Calculated properties

Crystal & Symmetry & Case & Method & Remark & Result \\
\hline
CoSi2 (cobalt silicide) & Fm-3m, #225 & Ir_Si & DFT-r2SCAN & not checked against measurements & formation energy above that of the most favorable Ir site, at the Co-rich extreme where the formation energy of a native defect falls to zero 1.21 eV; formation energy above that of the most favorable Ir site, at the Si-rich extreme where the formation energy of a native defect falls to zero 2.62 eV; ΔEf relative to the most stable Ir site (midpoint chemical potentials) 1.91 eV \\
CoSi (cobalt silicide) & P213, #198 & Ir_Co & RPBE & not checked against measurements & formation energy above that of the most favorable Ir site, at the Co-rich extreme where the formation energy of a native defect falls to zero 0.00 eV; formation energy above that of the most favorable Ir site, at the Si-rich extreme where the formation energy of a native defect falls to zero 0.00 eV; ΔEf relative to the most stable Ir site (midpoint chemical potentials) 0.00 eV \\
Al3Sc intermetallic & Pm-3m, #221 & substitutional Ir (Ir_Sc) in the off-centre configuration & DFT-r2SCAN & not checked against measurements & formation energy above that of the most favorable Ir site, at the Al-rich extreme where the formation energy of a native defect falls to zero 0.16 eV; formation energy above that of the most favorable Ir site, at the Sc-rich extreme where the formation energy of a native defect falls to zero 3.62 eV; ΔEf relative to the most stable Ir site (midpoint chemical potentials) 1.89 eV \\
NiSi (nickel silicide) & Pnma, #62 & Ir_Si & RPBE & not checked against measurements & formation energy above that of the most favorable Ir site, at the Ni-rich extreme where the formation energy of a native defect falls to zero 1.28 eV; formation energy above that of the most favorable Ir site, at the Si-rich extreme where the formation energy of a native defect falls to zero 5.02 eV; ΔEf relative to the most stable Ir site (midpoint chemical potentials) 3.15 eV \\